DFT results

[HSE06] ordered Ba₀.₇₅Sr₀.₂₅O (Pm-3m, no. 221), [110]–[001] shear strain: +1.5%: computed direct band gap = 3.451 eV
[HSE06] GaB₂NAs₂ (P3m1, no. 156): computed direct band gap = 0.872 eV
[PBEsol] Li₁₀N₃Br (P-6m2, no. 187), -1% equibiaxial strain in (0001): computed direct band gap = 1.761 eV
[DSH+SOC] PbBr₃ (C2/m, no. 12), [100]–[010] shear strain: +2.25%: computed direct band gap = 3.284 eV
[r2SCAN0] KLiCdSe₂ (I-4m2, no. 119), in the unit cell of KLiMgSe₂: computed direct band gap = 3.322 eV
[SCAN] ordered In₀.₂Al₀.₈P₀.₈As₀.₂ (R3m, no. 160), under uniaxial strain of +2% in the [1-100] direction, other dimensions fixed: computed direct band gap = 2.257 eV
[GW (G₀W₀@PBE)] HfSi5C6 (R3), +1.5% biaxial strain in the (0001) plane: computed direct band gap = 2.880 eV
[r2SCAN] Li2ScTlS2Se2 (P1), -1.5% uniaxial strain along [010]: computed direct band gap = 2.149 eV